Calculated properties

PdNi2 (space group C2/c), -0.8% biaxial strain in the (010) plane by PBEsol => electronic DOS in a window of about ±0.2 eV centered on the Fermi energy 1.590 states/eV per atom, spin polarisation in the vicinity of the Fermi level -80.40 %, maximum local spin moment 0.774 Bohr magnetons, energy difference ΔE with respect to the unstrained lattice 2.005 meV per atom, average in-plane stress (tensile positive) -3.098 GPa
CuAlSe2 (space group Amm2), +1% biaxial strain in the (001) plane by rev-vdW-DF2 => calculated energy band gap 0.00 eV; vs experiment: unstrained CuAlSe2 (chalcopyrite, I-42d): band gap = 2.67 eV (298 K)